DFT results

Calculations on YSbSe4 (space group P21/m, no. 11) with r2SCAN+rVV10 yield a cell volume per atom of 26.3 A^3/atom.

Calculations on TiTaCr (space group C2) with r²SCAN yield a cell volume per atom of 16.1 A^3/atom.